{"formula": "Cu2GeS3", "sg": "No. 36", "xc": "r2SCAN, of the electrons alone", "refractive index": 3.197, "optical anisotropy Δn": 0.213}
{"formula": "Ga4Mg3Se4S5", "sg": "No. 164", "xc": "r2SCAN+rVV10", "mass density [g/cc]": 3.95, "E_compound − E_competing phases [meV/atom]": -17, "E_coh [eV atom⁻¹]": 3.85}
{"formula": "chalcopyrite ZnGeAs2", "sg": "I-42d", "experimental value": "formation enthalpy -73.2 kJ/mol", "xc": "HSE06", "formation enthalpy [eV atom⁻¹]": -0.23}
{"formula": "BaSmO(BO3)", "sg": "P-6m2", "xc": "r2SCAN", "remark": "without LO-TO splitting", "highest-frequency Γ mode without LO–TO splitting [cm^-1]": 1317}